Simulation summary

## Ga₄SnSb₂Se (space group I4̄2m, #121), (101) surface plane
r2SCAN+rVV10 results
γ_surf: 0.72 J/m^2

## SrWN₃ (space group P1, #1), (011̄) surface plane
r2SCAN results
remark: may be polar
γ_surf: 1.25 J/m^2

## Sr₂HfO₄ (space group P4₂/ncm, #138), (110) surface plane
r2SCAN results
γ_surf: 1.13 J/m^2

## Sc₃Cu (space group Pnma, #62), (210) surface plane
r2SCAN results
γ_surf: 1.51 J/m^2

## PaSc₃Os₄ (space group Im3̄m, #229), (111) surface plane
r2SCAN results
γ_surf: 2.18 J/m^2

## MnFeB (space group C2/m, #12), (201̄) surface plane
r2SCAN results
γ_surf: 2.44 J/m^2

## Fe₃Co₄Ge₂ (space group P3̄m1, #164), (011̄2) surface plane
r2SCAN results
γ_surf: 2.12 J/m^2

## Ti₄NbGe₃ (space group I4/mcm, #140), (411) surface plane
r2SCAN results
γ_surf: 1.99 J/m^2

## Th2Zn17-type Y₂Co₁₇, (101̄0) surface plane
r2SCAN results
γ_surf: 2.23 J/m^2

## ordered Mg₀.₅Cd₀.₅Se (space group Pna2₁, #33), (110) surface plane
r2SCAN+rVV10 results
γ_surf: 0.51 J/m^2

## Li₂ZnSiTe₄ (space group I4̄2m, #121), (101) surface plane
r2SCAN results
γ_surf: 0.30 J/m^2

## MnCo₂Ga₃ (space group P4/mmm, #123), (111) surface plane
r2SCAN results
γ_surf: 1.60 J/m^2

## Fe₂Be (space group I4/mcm, #140), (101) surface plane
r2SCAN results
γ_surf: 2.56 J/m^2

## strontium hexagallate (SrGa₁₂O₁₉) (space group P6₃mc, #186), (101̄2) surface plane
r2SCAN results
remark: may be polar
γ_surf: 1.89 J/m^2

## Ti₂NbSn (space group Fm3̄m, #225), (110) surface plane
PBEsol results
γ_surf: 1.90 J/m^2

## IrGeAs (space group P2₁/c, #14), (201̄) surface plane
r2SCAN results
γ_surf: 1.44 J/m^2